Compound; Symmetry; Case; Theory; Remark; Formation energy E_f [eV]
Br6Cs2HgSn; Fm-3m, no. 225; neutral vacancy on the Cs sublattice, 40-atom supercell, elemental reference states; DFT-LDA; doubtful; 3.73
ordered Mg0.25Zn0.75Pd; P4/mmm, no. 123; neutral vacancy on the Mg sublattice, 32-atom supercell, elemental reference states; SevenNet-l3i5 (machine-learned potential); -; 1.87
Ge6S3Se2Te; Cm; neutral Te-on-Se antisite (site 2 of 2), 36-atom cell, from the pure elements; PET-MAD-S 1.6 (machine-learned potential); doubtful: it relaxed to a cell whose proportions differ from the given one's by over 8%; 0.37
ordered HfS0.25Se0.75Te; Pm, no. 6; neutral vacancy on the Hf sublattice (site 2 of 4), 24-atom supercell, elemental reference states; SCAN+rVV10; doubtful: it includes the strain energy of another functional's geometry; 4.80
MoTa3Zn8; P3m1, no. 156; neutral vacancy on the Zn sublattice (site 4 of 4), 36-atom supercell, elemental reference states; DFT (PBEsol); -; 1.86
Al6As6GaSb; R3m, no. 160; neutral antisite Sb on the As sublattice (site 1 of 6), 42-atom supercell, elemental reference states; r2SCAN meta-GGA; -; 0.65
C6Ta3Ti2W; P-1, no. 2; neutral vacancy on the Ta sublattice (site 2 of 2), 24-atom supercell, elemental reference states; r²SCAN+SOC; doubtful: it includes the strain energy of another functional's geometry; 4.35
Nb6O; C2/m, no. 12; neutral vacancy on the Nb sublattice (site 2 of 2), 28-atom simulation cell, Nb-rich chemical potentials; DFT (PBEsol); -; 3.18